First-principles data

Task: estimate the DD-PBE0 result for a neutral missing gadolinium atom (site 1 of 2) in Gd3InO6 [Cmc21, orthorhombic] (cell size N_atoms = 40).
Answer: computed maximum gap around the Fermi energy 2.703 eV, computed E_LUMO − E_HOMO 0.382 eV, total spin magnetic moment of the cell 74 μ_B and maximum atom-resolved spin moment 6.913 μ_B

Task: estimate the HSE06 result for a neutral tin-on-germanium antisite in SnGeTe3 [P-31m, trigonal] (cell size N_atoms = 30).
Answer: electronic DOS in a window of about ±0.4 eV centered on the Fermi energy 0.285 states/eV per atom